Simulation summary

[r2SCAN + SOC] AuCsS3Si (No. 12): valence spin splitting = 0.00 meV, valence spin splitting coefficient α = 0.00 eV Å, conduction spin splitting = 0.00 meV, conduction spin splitting coefficient α = 0.00 eV Å
[r2SCAN] Ba2Rh3IrO12 (R3m): volume = 13.9 Å³/atom